With r2SCAN+rVV10, we obtain for CsIn4Cl5 (C2/m, No. 12) a mean energy of the filled chlorine 3p states measured from the valence band edge of -3.13 eV.

With r2SCAN+U, we obtain for corkite (PbFe3(PO4)(SO4)(OH)6) a number of electrons in occupied 6s states per Pb atom of 1.9, a mean energy of the filled lead 6s states measured from the valence band edge of -5.12 eV, a number of electrons in occupied 6p states per Pb atom of 0.8, a mean energy of the filled lead 6p states measured from the valence band edge of -3.52 eV, a number of electrons in occupied 3d states per Fe atom of 5.6 and a mean energy of the filled iron 3d states measured from the valence band edge of -5.72 eV.

With r2SCAN, we obtain for La2Co2Te (P63/mmc, No. 194) a ΔEf of -0.70 eV per atom.

Calculations on CuAuS4 (P21/m) with r2SCAN yield an average electron effective mass of 0.71 m_0.

Calculations on Co2(AsO4)(OH) (Pnnm) with r2SCAN+U yield an E(VB) − E(VB−1) in the spin channel of the valence-band maximum of 0.21 eV.

With r2SCAN, we obtain for MnRhGe (Pnma, No. 62) an EFG Vzz (Mn) of -1.30 ×10²¹ V/m², an asymmetry parameter of the electric field gradient at Mn of 0.09, a Mn NQCC (absolute value) of 10.4 MHz, a highest ν_NQR(Mn) of 3.11 MHz, an EFG Vzz (Rh) of -2.31 ×10²¹ V/m² and an asymmetry parameter of the electric field gradient at Rh of 0.32.

With r2SCAN+rVV10, we obtain for C12H8ClNO5S (P-1) an average Bader volume per C atom of 10.5 Å^3, an average Bader volume per H atom of 6.2 Å^3, an average Bader volume per O atom of 16.9 Å^3, an average Bader volume per N atom of 7.0 Å^3, an average Bader volume per S atom of 5.5 Å^3 and an average Bader volume per Cl atom of 31.1 Å^3.

Calculations on Cs2LiCrS4 (Fddd, No. 70) with r2SCAN+rVV10 yield a bare plasma frequency ωpl of 0.90 eV, a root-mean-square Fermi velocity of 1.34 ×10⁵ m/s, a bulk resistivity × electron mean free path of 90.0 ×10⁻¹⁶ Ω m², a plasma frequency along the direction where it is lowest of 0.53 eV, a highest plasma frequency ωp in any direction of 1.32 eV and a ρλ product along the best axis of 46.8 ×10⁻¹⁶ Ω m².

Calculations on C14H18Cl4 (P21/c, No. 14) with r2SCAN+rVV10 yield an average volume per atom of 10.0 Å^3/atom.

Calculations on Pd9PtSb2 (P4/mmm, No. 123) with r2SCAN yield an optical absorption per unit volume of a small spherical particle in water between 400 and 700 nm of 14 μm²/μm³ and an optical absorption per unit volume of a small spherical particle in water between 700 and 1350 nm of 3.6 μm²/μm³.

Calculations on CaPt5Si2 (Immm) with r2SCAN yield an ε1 at 633 nm of -1.6 and an Im(ε) at 633 nm of 19.

Calculations on Cs2KAgO2 (Pnnm, No. 58) with r2SCAN+rVV10 yield an energy above the hull (EAH) of 48 meV/atom, an energy of cohesion of 2.94 eV per atom and a density of 4.89 g/cm^3.